Computed values

compound  space group  functional  E_f [eV per atom]  measured
MgTiCl6  R-3  r2SCAN+rVV10  -2.0  -
LiSr2ReO6  I4/m  DFT (r2SCAN)  -2.6  -
PtGaSi  F-43m  DFT (r2SCAN)  -0.5  -
LiSc2BeC4  Immm  DFT (r2SCAN)  -0.2  -
Nb3GeC  Cmcm  DFT (PBEsol)  -0.6  -
NaCa3Rh3H12  R-3m  DFT (r2SCAN)  -0.6  -
RuBi4I2  I4/m  rev-vdW-DF2  -0.2  -
GeSi2O6  C2  DFT (r2SCAN)  -2.6  -
2H-PbI2  -  r2SCAN+rVV10  -0.7  formation enthalpy = -175.48 kJ/mol, or -0.60624 eV/atom (298 K)
SrRu2Sn2  I4/mmm  DFT (PBEsol)  -0.2  -
Ba2SrO2  P-3m1  DFT (r2SCAN)  -2.1  -
NaIn2Sn  P4/mmm  DFT (PBE)  -0.1  -
KLiO  Cmce  hybrid DFT (HSE06)  -1.4  -
KInWO4  C2/m  r2SCAN+rVV10  -2.0  -
TiMoRe  P-3m1  DFT (PBEsol)  -0.3  -
K3NaPb4O6  R3  DFT (r2SCAN)  -1.4  -
CsOCN  P4mm  DFT (r2SCAN)  -1.1  -
Ba3Ge3H2  C2/m  r2SCAN+rVV10  -0.7  -
Cs2ZnGeS4  C2  r2SCAN+rVV10  -1.1  -
La3ZnCl3  Pm-3m  r2SCAN+rVV10  -1.8  -
SbPO4  P2_1/m  r2SCAN+rVV10  -2.1  -
Mg11Cu8Sn5Sb6  C2  DFT (r2SCAN)  -0.2  -
ThNCl  P4/nmm  hybrid DFT (HSE06)  -2.3  -
Ni3Ga4Si3  Im-3m  DFT (r2SCAN)  -0.1  -